Compound & System & Theory & Remark & Result \\
\hline
unsupported 2-cation-layer ZrO$_2$ ($\bar{1}$11) slab cleaved from the monoclinic P21/c phase & 4 H$_2$O(ads) per side per cell, cell area 44 Å² & HSE06 on r²SCAN+rVV10 geometries & not checked against measurements; some molecules are loosely bound and turn easily; sensitive to the arrangement of H; the k-mesh can miss a band edge & E$_{vac}$ − E$_{VBM}$ averaged over both surfaces 6.34 eV; mean electron affinity of the two faces 0.74 eV; computed E$_{gap}$ (counting any surface states) 5.59 eV \\
vacuum-separated Hf$_{0.5}$Zr$_{0.5}$O$_2$ (100) slab containing 8 cation planes and constructed from the non-centrosymmetric orthorhombic structure (space group Pca2_1) & polar c axis, alternating Hf/Zr planes, 2 × (O → 2 F) per 26 Å² surface cell on each side & one-shot HSE06 on r²SCAN+rVV10 orbitals and geometries & this method missed its lab check; the k-mesh can miss a band edge & ionization energy from the bulk VBM at the positive polar surface 10.06 eV; ionization energy (IE) from the bulk VBM at the face with negative polarization charge 10.25 eV \\
vacuum-separated HfO$_2$ (011) slab containing 16 cation planes and constructed from the non-centrosymmetric orthorhombic structure (space group Pca2_1) & uncapped clean surfaces, c-axis polar, sides named for the polarization inherited from the bulk on cutting & r²SCAN+rVV10 & not checked against measurements; the film left that phase as it relaxed, and what it became depends on the search; the phase may yet survive in DFT; a lower form may have been missed; the k-mesh can miss a band edge & ionization energy (IE) of the surface toward which the polarization points 6.14 eV; IE of the P⁻ face 6.14 eV; electron affinity (positive polarization face) 1.74 eV; electron affinity (EA) on the face with negative polarisation charge 1.74 eV; computed E$_{gap}$ (counting any surface states) 4.40 eV \\